First-principles data

formula, space group, functional, hole effective mass (harmonic mean over directions) [mₑ]
Sn3GeS4Se4, Pm, r2SCAN+D3(BJ), 0.514